First-principles data

| formula | space group | system | theory | remark | result |
|---|---|---|---|---|---|
| reaction Ir(EtCp)(cod)* → Ir(cyclo[CCH2CH2CHCHCH2CH2CH])(EtCp)* + H* on Ir(111) precovered with 0.6 (EtCp) per nm² | - | 1.61 nm² cell, cod: 1,5-cyclooctadiene | harmonic transition-state theory on rev-vdW-DF2 | this method missed its lab check on clean surfaces' barriers; may be too fast, as any rise to the separated fragments isn't counted | log10 k_fwd (s⁻¹) at 200 °C 8.3; log10 k_fwd (s⁻¹) at 300 °C 9.1; log10 k_fwd (s⁻¹) at 400 °C 9.7 |
| breaking of the germanium-germanium bond in GeH2(GeH3)-GeH3 (a molecular model of germanium) by the H2F3⁻ ion in water | - | microsolvated by 3 additional H2O, c(etchant) = 1 mol/L, direct path without an adduct | PBE0-D3(BJ)/SMD//B3LYP-D4 | this method missed its lab check; ωB97M-V's barriers for Ge and SiGe are far above those from measured etch rates | Gibbs free energy of activation ΔG‡ at 25 °C for the greatest climb from the reactants or any previously reached minimum 155.6 kJ mol⁻¹; log₁₀(k_TST/s⁻¹) per bond (25 °C, [etchant] = 1 M) -14.5 |
| reaction Ti(CH3C(CH3)O)* → Ti* + CH3C(CH3)O* on Si-terminated C49-TiSi2(021) (axes a < c < b) | - | - | r2SCAN+rVV10//rev-vdW-DF2 | the same calculation in rev-vdW-DF2 missed its lab check; the saddle has no imaginary mode on a rigid slab | transition-state energy relative to the adsorbed reactant 1.32 eV |
| WSi2 | I4/mmm | free-standing 0.8 nm diameter [100] nanowire, 12 atoms per repeat, as W4Si8 | r2SCAN | - | average bond length change upon relaxation from the ideal cut -1.9 %; maximum internuclear distance across the wire 6.7 angstrom |
| amorphous In-Ga-Zn-O (In:Ga:Zn = 2:1:3) | - | O atom (bonded to 1 In, 1 Ga and 1 Zn at 1.85 to 2.21 Å), no defects, quench #1 | LAK on r2SCAN geometries | such values missed their lab check; a learned potential made the glass | ¹⁷O QCC (C_Q) 4.09 MHz |
| dissociation of ZrF2Cl2 into ZrF2Cl and Cl in the gas phase | - | - | PBE0-D3(BJ)//ωB97X-D3(BJ) | not checked against measurements | bond dissociation energy D_0 4.97 eV |
| a free-standing (111) film of 5 cation layers cut from rhombohedral (R3) HfO2 | - | indexed on a 5.1 × 5.1 × 5.1 Å cell, at +1.5% biaxial strain, bare, faces named by its polarization as cut | r2SCAN+rVV10 | not checked against measurements | bulk stress σ_xx at the same strain (x along the 7.24 Å in-plane cell edge, tension positive) 5.35 GPa; in-plane normal stress of the equally strained bulk transverse to the 7.24 Å lattice vector (positive in tension) 5.35 GPa; magnitude of σ_xy in the identically strained bulk (x along the 7.24 Å cell edge, y in-plane) 0.00 GPa |
| cubic rhodium aluminide (RhAl) | Pm-3m | F hopping between interstitial positions, exposed to F2 at 1 bar, extrapolated from infinite dilution, ignoring compound formation | r2SCAN+rVV10 + harmonic transition-state theory on rescaled r2SCAN geometries and vibrations | not checked against measurements | log₁₀[Φ/(atoms m⁻¹ s⁻¹)] at 100 °C -1.9; log₁₀[Φ/(atoms m⁻¹ s⁻¹)] at 400 °C 7.1; log₁₀[Φ/(atoms m⁻¹ s⁻¹)] at 800 °C 11.3 |
| gaseous AlCl(SH) | - | name: chloro(sulfanyl)aluminium | ωB97M-V//ωB97X-D3(BJ) | - | Al 3s weight in the hole orbital created by vertical ionization 42 %; Al 3p weight in the hole orbital created by vertical ionization 23 %; S 3p weight in the hole orbital created by vertical ionization 18 %; Cl 3p weight in the hole orbital created by vertical ionization 11 %; ionized-orbital character not attributable to occupied free-atom shells (vertical ionization) 7 %; root-mean-square (RMS) radius of the orbital from which the electron is removed in vertical ionization 1.9 angstrom |
| beta-silicon nitride | - | Al-C pair (AlSi–CSi), charge -1, atom: Al with 4 N at 1.83 to 1.86 Å, part of the defect | r2SCAN | - | ground-state partial charge on aluminum from Bader analysis 2.42 e |
| hexagonal tantalum nitride (TaN) | P-6m2 | free-standing [10-10] NW (diameter 0.57 nm), 12 atoms/cell, cell formula Ta6N6, 300 K, I ∥ wire axis | PBEsol on rescaled r2SCAN geometries | not checked against measurements; gapped, so only thermal carriers conduct and the value is very unsure; run without spin, though it may be magnetic | ballistic conductance 0.0341 G₀; ballistic conductance normalised to cross-sectional area 0.0105 ×10¹⁵ S/m²; ballistic conductance per area normalized to the bulk value 0.227; CRTA conductivity divided by the bulk value at identical τ 0.0574 |
| cubic LuPb3 | Pm-3m | - | PBEsol + Boltzmann transport with electron-phonon scattering | the same calculation in r2SCAN missed its lab check | ρ_ph(295 K) 25.9 μΩ-cm; electron mean free path λ at 295 K, from the ρλ product and the phonon-limited resistivity 3.81 nm |
| Sc at the Σ11 (113)[1-10] symmetric tilt grain boundary in fcc Cu | - | solute coverage of 1.18 nm⁻² | PBEsol | the same calculation in r2SCAN missed its lab check | ΔE_seg of the lowest-energy segregation site vs. the most stable bulk Cu site (negative = favourable) -0.36 eV |
| gas-phase reaction Ta(OEt)5 → Ta(OEt)4 + OEt | - | - | PBE0-D3(BJ) | not checked against measurements | bond dissociation energy at 298 K (as an enthalpy) 412.7 kJ mol⁻¹; ΔrS(298 K, 1 bar) 222 J/(mol K) |
| Pb interstitial in carbon-doped oxide (SiCOH) with CH3:Si = 2:3 | - | mean over the most stable site of each cell | r2SCAN+rVV10 on r2SCAN geometries | not checked against measurements; the glass is a bond-switching model | (+2/+1) thermodynamic transition level above the valence band edge 2.01 eV; (+1/0) thermodynamic transition level above the valence band edge 3.44 eV |
| polar o-phase (Pca21) ZrO2 (011) film with 8 layers of metal ions and vacuum on both sides | - | clean slab at +3% equibiaxial strain, polar axis along [001], surfaces named for the initial (as-cut) polarization direction | r2SCAN+rVV10 | not checked against measurements; the film left that phase as it relaxed, and what it became depends on the search | average bond length d_avg in cation layer 1 counted from the face on the positive side of the polarization 2.124 angstrom; average bond length d_avg in cation layer 2 counted from the face on the positive side of the polarization 2.145 angstrom; average bond length d_avg in cation layer 3 counted from the face on the positive side of the polarization 2.119 angstrom; average bond length d_avg in cation layer 4 counted from the face on the positive side of the polarization 2.128 angstrom; average bond length d_avg in cation layer 5 counted from the face on the positive side of the polarization 2.128 angstrom; average bond length d_avg in cation layer 6 counted from the face on the positive side of the polarization 2.119 angstrom |
| Cl adsorbed on clean NiAl(110), coverage 1.1 nm⁻² | - | reaction Cl(g) → Cl(surface), surface unit cell of 0.92 nm² | rev-vdW-DF2//r2SCAN+rVV10 | r2SCAN+rVV10 missed its lab check | average reaction energy from zero to this coverage -3.26 eV |
| polar Pca2₁ orthorhombic Hf0.5Zr0.5O2 | - | (001) thin film under -3% biaxial strain, one quasirandom Hf16Zr16O64 supercell | r2SCAN+rVV10 | - | average Born effective charge of Hf 5.25 e; average Born effective charge of Zr 5.35 e; average Born effective charge of O -2.65 e |
| parallel-plate capacitor of wurtzite-type Al0.67Sc0.33N(0001) with both Pt(111) plates grounded | - | 8 cation planes thick, ordered alloy with zigzag chains of the rarer cation, fcc Pt strained to fit the film, abrupt single-domain model, with 1/3 N removed and 1/3 O added for each outermost cation at its top interface, at the bottom electrode | LDA on r2SCAN+rVV10 geometries | the same calculation in r2SCAN+rVV10 missed its lab check; includes any change in the interface's bonding | ferroelectric modulation of the electron barrier height (polarisation away from minus towards the electrode) -0.36 eV |
| tetragonal dihafnium silicide (Hf2Si) | I4/mcm | Si on the Hf site (SiHf) | LAK + defect scattering theory | not checked against measurements | average residual resistivity per at.% over crystal directions, dilute limit 24.6 μΩ cm per at.% |
| hexagonal vanadium disilicide (VSi2) | P6_222 | Ti-on-vanadium substitution (Ti(V)) | r2SCAN + defect scattering theory | not checked against measurements; only the initial slope, as a whole at.% may add far less | average residual resistivity per at.% over crystal directions, dilute limit 21.2 μΩ cm per at.%; a-axis residual resistivity per atomic percent in the dilute limit 27.7 μΩ cm per at.%; c-axis residual resistivity per atomic percent in the dilute limit 8.23 μΩ cm per at.% |
| Y-substituted wurtzite GaN (41.7% cation-site substitution) | - | no applied stress, one SQS realization with cell contents Ga28Y20N48 | r2SCAN+rVV10 | not checked against measurements | basal-plane static dielectric constant at fixed strain 12.17; static dielectric constant parallel to c at constant strain, ε_∥^S 15.26 |
| hexagonal ruthenium (Ru) | P6_3/mmc | unsupported 0.7-nm-thick nanosheet with (10-10) faces, made, atomic layers: 6, termination: Ru on both faces, cut 0.78 Å above the adjacent layer, top-face adsorbate: ordered N, 8.7 at./nm² | r2SCAN | magnetic here, unlike the bulk, perhaps spuriously | relaxed interlayer distance between layers 1 and 2 from the top 0.717 angstrom; relaxed interlayer distance between layers 2 and 3 from the top 1.642 angstrom; relaxed interlayer distance between layers 3 and 4 from the top 0.722 angstrom |
| gaseous ZnMe2(NCMe) | - | name: (acetonitrile)dimethylzinc | ωB97M-V//ωB97X-D3(BJ) | the ion is at best metastable | N-centred 2p character of the orbital holding the additional electron in the structurally relaxed anion 37 %; C-centred 2p character of the orbital holding the additional electron in the structurally relaxed anion 31 %; C-centred 2s character of the orbital holding the additional electron in the structurally relaxed anion 13 %; H-centred 1s character of the orbital holding the additional electron in the structurally relaxed anion 6 %; excess-electron orbital weight outside the occupied free-atom shells (relaxed anion) 14 %; RMS radius of the excess-electron orbital in the relaxed anion 1.9 angstrom |
| TS of the ligand exchange MoF6(g) + Al(CH3)2Cl(g) → MoClF5(g) + Al(CH3)2F(g) | - | step 2 of 2 on the singlet surface | ωB97X-D3(BJ) | - | unsigned imaginary frequency ν_i 88 cm-1; q_Hirshfeld (first reactant fragment) -0.03 e |
| a-InGaZnO4 (6.9 OH/nm²) | - | F atom (bonded to Ga of the surface; accepting an H bond from O) of reacted HF (split into F (on Ga) and H (on O)), θ = 0.86 nm⁻² | r2SCAN ΔSCF on r2SCAN+rVV10 geometries | not checked against measurements; one small patch, and a learned potential made the glass; the surface is metastable, as it has a lower form; other products may be lower | F 1s binding energy shift relative to F bonded to H in gas-phase HF -5.10 eV; initial-state component of the F 1s binding energy shift with respect to F bound to H in gaseous HF -1.88 eV; electronic relaxation part of the fluorine 1s XPS shift, referenced to F attached to H in HF vapour -3.22 eV |
| H–Y pair (neutral atoms, isolated) | - | lowest electronic state found, head-on collision, vs. center-of-mass energy | scalar-relativistic PBE0 | not checked against measurements | distance of closest approach r_0 at E = 1 eV 1.275 angstrom; distance of closest approach r_0 at E = 3 eV 1.177 angstrom; distance of closest approach r_0 at E = 10 eV 0.982 angstrom; distance of closest approach r_0 at E = 30 eV 0.755 angstrom; distance of closest approach r_0 at E = 100 eV 0.518 angstrom; distance of closest approach r_0 at E = 300 eV 0.3257 angstrom |
| periclase (magnesium oxide) | - | C-on-Mg substitution (CMg) | HSE06 | - | FWHM at 300 K of the luminescence from electron capture by a centre of charge +2 1.08 eV |
| regular Si-Si bond with added F near the SiO2/Si(001) interface (model 3) | - | 1.6 Å from interface 1 on the Si side | HSE06 | one site in one model; the passivant doesn't stay bonded at the defect; the defect moves or rebonds away from this site; not checked against measurements | detachment energy of fluorine as a free atom, with the charge state staying at +1 5.47 eV; detachment energy of fluorine as a free atom, with the charge state staying at 0 4.28 eV; dissociation energy to release a free F atom with the Fermi level at the VBM of Si (positive if bound) 4.47 eV; fluorine binding energy referenced to the free atom for a Fermi level in the middle of the silicon band gap (positive when bound) 4.28 eV; F detachment energy to a free atom (electron chemical potential at the Si conduction band bottom, positive if bound) 4.34 eV |
| [In(C7H5O3)(OH)(H2O)4]+ (solvent: water) | - | octahedral, singlet, ligand bound by 1 carboxyl O, protonated at phenolic O; ligand, in any protonation state: salicylate | ωB97M-V/SMD//B3LYP-D4 with no outer waters | - | In–O(carboxyl) Wiberg bond index 0.39; Wiberg bond order of the In–hydroxide bond 0.61; lowest In–O(H2O) WBI 0.27; maximum In–OH₂ Wiberg bond index 0.30 |
| pseudomorphic Rh on clean Ta-terminated θ-TaN(0001) | - | 2 ML | r2SCAN+rVV10 | the slab's magnetism may be an artefact | Φ 4.90 eV; shortest bond from the contact layer to a substrate Ta atom 2.69 angstrom; QTAIM (Bader) charge per atom of the first layer -0.45 e; abs(μ_spin) per atom (Hirshfeld, top layer) 1.34 μ_B; ε_d − E_F (top layer) -1.48 eV |
| zinc blende GaN co-doped with 8.33% Ca and 8.33% Hf on the cation sites | - | no applied stress, one SQS realization with cell contents Ga40Ca4Hf4N48 | r2SCAN+rVV10 | - | cell volume normalized per cation site 24.10 Å³ |